First-principles data

With RPBE + harmonic transition-state theory on rescaled rev-vdW-DF2 geometries and vibrations, we obtain for outward diffusion of N at the Ti(0001) surface (1.9 N atoms/nm², from its most stable site up to 2.15 Å deep to that on the surface) (remark: the same calculation in rev-vdW-DF2 missed its lab check; magnetic, but relaxed without spin) a lg(k/s⁻¹) at 200 °C of 0.8, a lg(k/s⁻¹) at 300 °C of 3.0 and a lg(k/s⁻¹) at 400 °C of 4.5. With transition-state theory on r2SCAN+rVV10, we obtain for the reaction Ga-O + NH3 → Ga-NH2 + H-O of one molecule with one Ga-O bond in amorphous Ga2O3 (at one 1.78 Å bond picked for a low transition state, with the attacked Ga bonded to 4 O, and the leaving O to 2 Ga at an angle of 140° to the bond) (remark: not checked against measurements; a learned potential made the glass; other bonds change too; may be several orders of magnitude too high; the search is unsure in glasses with a metal; the attacked bond doesn't fully break; no tunnelling or back reaction) a log10 of the rate constant in s⁻¹ from the pre-reaction complex at 25 °C of 8.2 and a log₁₀ of the pseudo-first-order rate constant per bond in s⁻¹, in equilibrium with gas at 1 bar and 25 °C of 1.0. Calculations on inward diffusion of F at the Si-terminated NiSi2(111) surface (the most weakly bound atom of an adsorbed layer of 9.8 F atoms/nm² (5 per cell), with the others left on the surface, from its most stable site on the surface to that up to 2.58 Å deep) with rev-vdW-DF2 + harmonic transition-state theory (remark: not checked against measurements; metastable, as a structure with another adatom moved lies lower; a lower minimum on the outer side makes the barrier from there higher; the saddle leads to a state with another adatom moved) yield a lg(k/s⁻¹) at 200 °C of -11.7, a lg(k/s⁻¹) at 300 °C of -7.5 and a lg(k/s⁻¹) at 400 °C of -4.6. With BEEF-vdW + harmonic transition-state theory on rescaled rev-vdW-DF2 geometries and vibrations, we obtain for outward migration of N at the Si-terminated (021) surface of C49-TiSi2 (axes a < c < b, the most weakly bound atom of an adsorbed layer of 4.9 N atoms/nm² (4 per cell), with the others left on the surface, from its most stable site up to 2.37 Å deep to that on the surface) (remark: not checked against measurements; the real surface would probably be partly covered by its own adatoms) a lg(k/s⁻¹) at 200 °C of 5.9, a lg(k/s⁻¹) at 300 °C of 7.1 and a lg(k/s⁻¹) at 400 °C of 8.0. With r2SCAN+rVV10 + harmonic transition-state theory on rescaled rev-vdW-DF2 geometries and vibrations, we obtain for nitrogen in-diffusion at the ferromagnetic nickel(111) surface (2.1 × 10¹⁴ N atoms/cm², migration from the most favorable site no deeper than 2.15 Å to the most favorable one 2.15–4.3 Å deep) (remark: the same calculation in rev-vdW-DF2 missed its lab check) a lg(k/s⁻¹) at 200 °C of -9.0, a lg(k/s⁻¹) at 300 °C of -5.2 and a lg(k/s⁻¹) at 400 °C of -2.5. Calculations on the reaction Si-O + H2 → Si-H + H-O of one molecule with one Si-O bond in amorphous phase of MgSiO3 (for one 1.65 Å Si–O bond chosen for a low-energy transition state, attacked Si bonded to 4 O, leaving O bonded to 1 Si and 2 Mg at 93° and 113° to that bond) with transition-state theory on r2SCAN+rVV10 (remark: not checked against measurements; a learned potential made the glass; other bonds change too; the search is unsure in glasses with a metal; the highest of 2 saddles; rough, as the saddle's unstable mode wasn't resolved; no tunnelling or back reaction) yield a log10 of the rate constant in s⁻¹ from the pre-reaction complex at 400 °C of 0.4, a log₁₀ of the pseudo-first-order rate constant per bond in s⁻¹, in equilibrium with gas at 1 bar and 400 °C of -6.8, a log10 of the rate constant in s⁻¹ from the pre-reaction complex at 900 °C of 5.3 and a log₁₀ of the pseudo-first-order rate constant per bond in s⁻¹, in equilibrium with gas at 1 bar and 900 °C of -1.2. With rev-vdW-DF2 + harmonic transition-state theory, we obtain for upward diffusion of subsurface oxygen at the Ni/Si-terminated (010) facet of NiSi (axes b < a < c, 1.7 O atoms/nm², from its most stable site up to 2.15 Å deep to that on the surface) (remark: not checked against measurements; a whole plane shifted sideways, so it may depend on the slab's size; a lower route may have been missed; rough, as the saddle is mainly a motion of other atoms) a lg(k/s⁻¹) at 200 °C of 6.5, a lg(k/s⁻¹) at 300 °C of 7.7 and a lg(k/s⁻¹) at 400 °C of 8.5. With RPBE + harmonic transition-state theory on rescaled rev-vdW-DF2 geometries and vibrations, we obtain for inward diffusion of N at the ferromagnetic Co(0001) surface (the most weakly bound atom of an adsorbed layer of 4.2 N atoms/nm² (2 per cell), with the others left on the surface, from its most stable site up to 2.15 Å deep to that 2.15 to 4.3 Å deep) (remark: not checked against measurements) a lg(k/s⁻¹) at 200 °C of -1.3, a lg(k/s⁻¹) at 300 °C of 1.2 and a lg(k/s⁻¹) at 400 °C of 2.9. Calculations on out-diffusion of hydrogen at the (100) face of rhodium (15.5×10¹⁴ H atoms/cm² adlayer (9 per cell), weakest-bound atom, others on the surface, most stable site 2.15–4.3 Å deep → most stable site ≤ 2.15 Å deep, no tunneling correction) with rev-vdW-DF2 + harmonic transition-state theory (remark: not checked against measurements) yield a lg(k/s⁻¹) at 200 °C of 7.0, a lg(k/s⁻¹) at 300 °C of 8.0 and a lg(k/s⁻¹) at 400 °C of 8.7. With transition-state theory on r2SCAN+rVV10, we obtain for the reaction Si-O + HBr → Si-Br + H-O of one molecule with one Si-O bond in silicon oxycarbide (amorphous, 9 at% C, 0 at% H, model formula Si42C10O64) (attack on Si bonded to 3 O and 1 C, cleaving one 1.68 Å bond to O that bridges 2 Si at 125°, site chosen for low TS energy) (remark: not checked against measurements; the glass is a bond-switching model; may be several orders of magnitude too high; no tunnelling or back reaction) a log10 of the rate constant in s⁻¹ from the pre-reaction complex at 25 °C of 0.9 and a log₁₀ of the pseudo-first-order rate constant per bond in s⁻¹, in equilibrium with gas at 1 bar and 25 °C of 0.9. Calculations on the reaction Si-CH3 + CH3OH → Si-OCH3 + CH4 of one molecule with one Si-CH3 bond in porous low-k organosilicate glass (SiCOH) with two methyl groups per three Si atoms (simulated as Si27C18O45H54) (1.84 Å bond selected for a low-energy activated complex, first shell of 3 O and 1 C for the attacked Si, 3 H and 1 Si for the leaving C, Si–C–neighbor angles 110°, 111°, 111°) with transition-state theory on r2SCAN+rVV10 (remark: not checked against measurements; the glass is a bond-switching model; may be several orders of magnitude too high; no tunnelling or back reaction) yield a log10 of the rate constant in s⁻¹ from the pre-reaction complex at 25 °C of -20.4 and a log₁₀ of the pseudo-first-order rate constant per bond in s⁻¹, in equilibrium with gas at 1 bar and 25 °C of -20.5. With BEEF-vdW + harmonic transition-state theory on rescaled rev-vdW-DF2 geometries and vibrations, we obtain for upward diffusion of subsurface fluorine at the Si/Ti-terminated (0001) facet of Ti5Si3 (2.1 F atoms/nm², from the lowest-energy site at a depth of 2.15–4.3 Å to the lowest-energy site within 2.15 Å below the surface) (remark: not checked against measurements) a lg(k/s⁻¹) at 200 °C of -8.2, a lg(k/s⁻¹) at 300 °C of -4.6 and a lg(k/s⁻¹) at 400 °C of -2.1. With RPBE + harmonic transition-state theory on rescaled rev-vdW-DF2 geometries and vibrations, we obtain for out-diffusion of oxygen at the (100) face of tungsten (1.2 O atoms/nm², from the lowest-energy site at a depth of 2.15–4.3 Å to the lowest-energy site within 2.15 Å below the surface) (remark: the same calculation in rev-vdW-DF2 missed its lab check) a lg(k/s⁻¹) at 200 °C of 12.0, a lg(k/s⁻¹) at 300 °C of 12.1 and a lg(k/s⁻¹) at 400 °C of 12.3. Calculations on the reaction Zn-O + H2S → Zn-SH + H-O of one molecule with one Zn-O bond in amorphous InGaZnO4 (at one 1.97 Å bond picked for a low transition state and for a low product, with the attacked Zn bonded to 4 O, and the leaving O to 2 Zn and 2 In at angles of 84°, 113° and 166° to the bond) with transition-state theory on r2SCAN+rVV10 (remark: not checked against measurements; a learned potential made the glass; other bonds change too; may be several orders of magnitude too high; the search is unsure in glasses with a metal; includes the molecule's move from another atom, where it may react more easily; the attacked bond doesn't fully break; no tunnelling or back reaction) yield a log10 of the rate constant in s⁻¹ from the pre-reaction complex at 25 °C of 10.8. Calculations on inward transport of atomic chlorine at the ScSi (010) facet terminated by scandium (axes c < a < b, 1.7 Cl atoms/nm², from its most stable site on the surface to that 2.15 to 4.3 Å deep) with BEEF-vdW + harmonic transition-state theory on rescaled rev-vdW-DF2 geometries and vibrations (remark: not checked against measurements; the saddle leads to a state with a displaced host atom) yield a lg(k/s⁻¹) at 200 °C of -50.8, a lg(k/s⁻¹) at 300 °C of -39.9 and a lg(k/s⁻¹) at 400 °C of -32.2. Calculations on out-diffusion of carbon at the (111) face of molybdenum (1.9 C atoms/nm², from the most stable subsurface site within 2.15 Å of the surface to the most stable surface site) with r2SCAN+rVV10 + harmonic transition-state theory on rescaled rev-vdW-DF2 geometries and vibrations (remark: the same calculation in rev-vdW-DF2 missed its lab check) yield a lg(k/s⁻¹) at 200 °C of -3.1, a lg(k/s⁻¹) at 300 °C of -0.3 and a lg(k/s⁻¹) at 400 °C of 1.7. Calculations on out-diffusion of oxygen at the (100) face of iridium (1.7 O atoms/nm², from the most stable subsurface site within 2.15 Å of the surface to the most stable surface site) with rev-vdW-DF2 + harmonic transition-state theory (remark: this method missed its lab check; the real surface reconstructs, unlike this one) yield a lg(k/s⁻¹) at 200 °C of 11.5, a lg(k/s⁻¹) at 300 °C of 11.7 and a lg(k/s⁻¹) at 400 °C of 12.0.